* amorphous In-Zn mixed oxide with a molar In-to-Zn ratio of 1:3, O atom (bonded to 1 In and 3 Zn; 3.79 Å from the defect) at two interstitial H from a split H2 (charge 0; as one H on metal and a hydroxyl; the metals nearest to either H are Zn at 1.6 Å, Zn at 2.3 Å, Zn at 2.4 Å, Zn at 2.4 Å and Zn at 2.6 Å): r2SCAN (remark: not checked against measurements; a learned potential made the glass; with the core hole its sign may differ) initial-state chemical shift of the O 1s binding energy from its mean in the defect-free film 0.08 eV, defect-induced initial-state shift in the O 1s binding energy of the same atom 0.04 eV
* F dopant at the O site of amorphous Ga-Zn-O with cation ratio Ga:Zn = 1:5, on O site, pre-defect bond distances to Ga/Zn/Zn = 1.81/1.86/1.92 Å: HISS (remark: a learned potential made the glass; not checked against measurements; one site in one model) Fermi level, counted upwards from the conduction band minimum, at which the ion takes two electrons and parts into a neutral O vacancy and a distant ion (charge +1) -0.13 eV
* amorphous In-Zn oxide (In:Zn = 2:1), O atom (bonded to 2 In and 2 Zn; to 2 In and 1 Zn without the defect; 3.48 Å from the defect) at interstitial H (charge -1; as a hydroxyl; nearest metals Zn at 2.5 Å, In at 2.5 Å, Zn at 2.5 Å, In at 2.9 Å and Zn at 3.1 Å): LAK on r²SCAN geometries (remark: such values missed their lab check; a learned potential made the glass; it may ionize in a larger cell; metals trap two of the electrons, and in HSE06 such forms are almost never as stable as charge +1) ¹⁷O quadrupole coupling constant (C_Q) -3.91 MHz
* (101) face of α-cristobalite (SiO2) bearing 4.9 single silanols (≡Si–OH) per square nanometre, reaction O-W(NtBu)2(NMe2)* → O-WH(NtBu)2* + MeN=CH2 (β-hydride elimination; following O-H* + W(NtBu)2(NMe2)2 → O-W(NtBu)2(NMe2)* + HNMe2; the grafted W is bonded to one O of the surface), slab area 1.63 nm² per cell: HSE06-D3(BJ)//r²SCAN+rVV10 (remark: not checked against measurements) reaction barrier 2.49 eV, reverse barrier height measured from the adsorbed product state 0.70 eV